DFT-r2SCAN gives cubic Laves phase LaPt2 (relaxed using the r2SCAN functional) an average Fermi velocity of 5.01 ×10⁵ m/s. LAK on r2SCAN geometries predicts that a Zn atom (with a share of the trapped electrons; neighbours O at 1.98, 2.06 and 2.07 Å; nearest metal Zn at 2.61 Å; 1.7 Å from the defect) at an O vacancy (charge 0; the missing O was bonded to 1 In and 3 Zn; nearest metals Zn at 1.7 Å, Zn at 1.8 Å, In at 2.0 Å, Zn at 2.4 Å and In at 3.3 Å) in amorphous In-Zn oxide (In:Zn = 1:3) (remark: such values missed their lab check; a learned potential made the glass) has a ⁶⁷Zn quadrupole coupling C_Q (eQV_zz/h) of 11.4 MHz and an EFG asymmetry parameter η of 0.66. LAK on r2SCAN geometries predicts that F-43m GaAs with [Mg_Ga] = 1.4×10²¹ cm⁻³ (6.25% of Ga sites) (periodically doped with neutral impurities, r2SCAN cell parameters from before doping, excluding SOC) (remark: not checked against measurements) has a v_doped/v_undoped (band velocity at the Fermi surface, supercell folding corrected) of 0.92, a spectral weight retained by the unfolded band at EF of 88 %, a Mg-derived fraction of the band at the Fermi level EF of 1.2 % and a pre-doping band weight on the replaced atom at EF of 1.8 %. PBEsol (partly with r2SCAN force constants) + T-matrix and Boltzmann transport gives La on In's site in ZnInGaO4 (R3m) (ordered model, neutral, 1e20 defects/cm³, averaged over directions) (remark: the same calculation in r2SCAN missed its lab check; the real, disordered material conducts heat much less well) a lattice contribution to thermal conductivity at room temperature including boundary scattering with Lb = 20 nm of 5.06 W/mK, a lattice contribution to thermal conductivity at room temperature including boundary scattering with Lb = 100 nm of 8.65 W/mK and a lattice contribution to thermal conductivity at room temperature including boundary scattering with Lb = 1000 nm of 14.4 W/mK. ωB97M-V//ωB97X-D3(BJ) predicts that gaseous Hf(OMe)4(PH3) (name: tetramethoxo(phosphine)hafnium) (remark: not checked against measurements; the ion is at best metastable) has an adiabatic electron affinity (AEA) of -0.53 eV and an anion vertical electron detachment energy (VEDE) of 0.74 eV. B2GP-PLYP-D3(BJ)//ωB97X-D3(BJ) gives the gas-phase dissociative electron attachment e⁻ + Rh(SiH3)(CO)4 → Rh(SiH3)(CO)3⁻ + CO (remark: not checked against measurements) a thermochemical threshold at 0 K of -0.81 eV. RPBE//r2SCAN+rVV10 predicts that an inhibitor layer of 1-octanethiol (bound by OctSH → C8H17S* + ½ H2) on clean (111) surface of copper (1.48 nm² surface unit cell) (remark: r2SCAN+rVV10 missed its lab check on layers' densities and losses) has a reaction energy per added molecule from 0 to 0.7 per nm² of 0.22 eV, a reaction energy per added molecule from 0.7 to 1.3 per nm² of 0.29 eV, a reaction energy per added molecule from 1.3 to 2 per nm² of 1.07 eV, a reaction energy per added molecule from 2 to 2.7 per nm² of -0.72 eV, a reaction energy per added molecule from 2.7 to 3.4 per nm² of 0.54 eV and a reaction energy per added molecule from 3.4 to 4 per nm² of 1.04 eV. HSE06 on r2SCAN+rVV10 geometries gives an unsupported 6-cation-layer HfO2 (110) slab cleaved from the tetragonal P42/nmc phase (Miller indices referred to a 3.6 × 3.6 × 5.2 Å cell, under +1.5% biaxial strain, clean surfaces, symmetry-constrained) (remark: this method missed its lab check; keeps its phase only while its symmetry is held; the k-mesh can miss a band edge) an ionisation potential from the bulk valence band maximum averaged over the two faces of 8.85 eV. RPBE//rev-vdW-DF2 gives C2H2* dissociation to 2 CH* on Mo(321) (remark: not checked against measurements) a reaction energy E_rxn, non-interacting separate adsorbates of 0.33 eV. RPBE//rev-vdW-DF2 predicts that the splitting of adsorbed SiCl3N(C(CH3)(NCH3))(CH3) into surface-bound SiCl3 and N,N'-dimethylacetamidinate fragments on the CoSi2(111) face terminated by silicon (Me-amd: N,N'-dimethylacetamidinate) (remark: only an estimate, as no saddle converged) has an apparent activation barrier, referenced to the gas-phase reactant of 1.89 eV. B3LYP-D4/C-PCM predicts that the first transition state in the aqueous cleavage of the Si-N bond of Si(OSiH3)(NH2)2-NHSiH3 (a cluster model of silicon oxynitride) by OH⁻ (3 further explicit waters, etchant at 1 mol/L, associative path; at this point: Si-O forms) has an interatomic distance r(Si-N) for the bond to the departing group of 1.723 Å, a modulus of the imaginary frequency ωi of 92 cm⁻¹, a length of the partially formed Si-O bond of 2.727 Å and an angle between the forming bond and the leaving-group bond of 78 °. DFT-HSE06 gives wurtzite AlN with 16.7% Nd on the cation sublattice (0 GPa, Al40Nd8N48 quasirandom supercell, single configuration) (remark: the same calculation in r2SCAN+rVV10 missed its lab check) a thickness coupling coefficient kt² of 5.4 %.